{"compound": "one Mg atom filling a single Pt vacancy 1.0 Å beneath the Si-terminated (011) facet of PtSi", "system": "shortest axis b, longest axis c, magnesium relaxes out of the lattice site", "method": "rev-vdW-DF2", "height of the magnesium atom over the uppermost atoms of the pristine surface [Å]": 0.24, "off-center displacement of Mg [Å]": 1.41, "distance between Mg and the closest Pt atom [Å]": 2.71, "distance between Mg and the closest Si atom [Å]": 2.74, "atoms-in-molecules (AIM) charge of magnesium [e]": 1.41, "largest atomic displacement in the host lattice [Å]": 0.35}